r²SCAN+rVV10//rev-vdW-DF2 gives the reaction Mo(N(CH3)2)4* → Mo(CH3NCH2)(N(CH3)2)3* + H* on Mo(110) precovered with 9.1 NH per nm² (1.75 nm² cell) (remark: the same calculation in rev-vdW-DF2 missed its lab check on clean surfaces' barriers; the layer rearranges into a higher form than its reference, and a lower one may exist) an energy barrier for the surface reaction from the adsorbed initial state of 0.57 eV, a transition-state energy referenced to the vapour-phase reactant of -1.22 eV and a transition-state energy relative to that on the clean surface, both referenced to the gas phase of 2.75 eV. r²SCAN+rVV10//rev-vdW-DF2 predicts that the reaction Ru(EtCp)(dmpd)* → Ru(CH3C(CH)CHC(CH2)CH3)(EtCp)* + H* on Ru(0001) precovered with 0.6 dmpd per nm² (1.59 nm² cell, dmpd: 2,4-dimethylpentadienyl) (remark: the same calculation in rev-vdW-DF2 missed its lab check on clean surfaces' barriers) has an energy barrier for the surface reaction from the adsorbed initial state of 0.37 eV.